First-principles data

Calculations on the reaction CH3CH2OH* → CH3CH2O* + H* on Rh(111) precovered with 6.0 Cl per nm² (1.01 nm² cell) with RPBE//rev-vdW-DF2 (remark: any barrier to entering the layer is left out) yield an energy of the activated complex relative to the reactant in the gas phase of 1.20 eV.

Calculations on the perovskite phase of BaTiO₃ ((110) film at -2% biaxial strain, space group Amm2) with r2SCAN+rVV10 (remark: not checked against measurements) yield a deformation energy vs. the unstressed lattice of 45.0 meV per formula unit and an average in-plane stress σ_avg (> 0 for tension) of -6.4 GPa.

Calculations on the gas-phase dissociation SbCl3(NH3)⁻ (in loosely held pieces) → SbCl2(NH3)⁻ (as loosely held pieces) + Cl with ωB97M-V//ωB97X-D3(BJ) (remark: not checked against measurements; a ground state's spin is unsure) yield a fragmentation energy at 0 K of 3.26 eV.

Calculations on a C dopant on a Si site adjacent to a Si monovacancy in zincblende SiGe (an ordered alloy, net spin 1 μB at charge +1 and 0 μB at charge 0) with hybrid DFT (HSE06) (remark: the same atoms are lower as another defect; the spin is unsure; may be a broken-symmetry spin state; such values missed their lab check) yield a relaxation energy in charge state +1, from the equilibrium geometry of charge state 0 of 0.12 eV, a dimensionless Huang–Rhys coupling constant S for the defect relaxing in charge state +1 from its charge 0 geometry of 14, an effective vibrational energy ħΩ of the charge +1 state along the +1/0 configuration coordinate of 9 meV, a relaxation energy in charge state 0, from the equilibrium geometry of charge state +1 of 0.12 eV, a dimensionless Huang–Rhys coupling constant S for the defect relaxing in charge state 0 from its charge +1 geometry of 13 and an effective vibrational energy ħΩ of the charge 0 state along the +1/0 configuration coordinate of 9 meV.

With hybrid DFT (HSE06), we obtain for an N dangling bond (backed by two Si) near the interface of Si3N4 on the polar faces of Al0.25Ga0.75N (3.4 Å into the amorphous Si3N4 from interface 2, the N face, (000-1), of Al0.25Ga0.75N against Si3N4) (remark: one site in one model; the defect moves or rebonds away from this site; this method missed its lab check) an E(+1/0) − E_V, with E_V of Al₀.₂₅Ga₀.₇₅N of 1.45 eV, a depth of the (+1/0) level below the Al₀.₂₅Ga₀.₇₅N conduction band minimum of 2.27 eV, an ε(+1/0) − E_VBM, a-Si₃N₄ of 0.82 eV and an E_CBM(a-Si₃N₄) − ε(+1/0) of 3.62 eV.

With LAK on r2SCAN geometries, we obtain for an O atom (bonded to 1 Ga and 2 Zn; 3.57 Å from the defect) at interstitial H (charge -1; as a hydroxyl; nearest metals Zn at 2.4 Å, Zn at 2.6 Å, Zn at 2.6 Å, Ga at 2.7 Å and In at 2.7 Å) in amorphous mixed oxide of indium, gallium and zinc in the atomic proportions 1:1:4 (remark: such values missed their lab check; a learned potential made the glass; the structure isn't a minimum in HSE06; it may ionize in a larger cell; metals trap two of the electrons, and in HSE06 such forms are almost never as stable as charge +1) an oxygen-17 quadrupolar coupling C_Q of 4.64 MHz.

Calculations on wurtzite GaN alloyed with Zn and Zr at 16.7% and 16.7% of the cation sites, respectively ((0001) film at -2% biaxial strain, one quasi-random Ga32Zn8Zr8N48 cell, single domain) with DFT (LDA) (remark: not checked against measurements) yield an elastic constant C11 of 311 GPa, an elastic constant C12 of 159 GPa, an elastic constant C13 of 129 GPa, an elastic constant C33 of 310 GPa and an elastic constant C44 of 66 GPa.

With B2GP-PLYP-D3(BJ)//ωB97X-D3(BJ), we obtain for the gas-phase dissociative electron attachment e⁻ + Si(allyl)Cl3 → SiCl3⁻ + allyl (remark: not checked against measurements) a reaction threshold energy from thermochemistry at 0 K of 0.44 eV.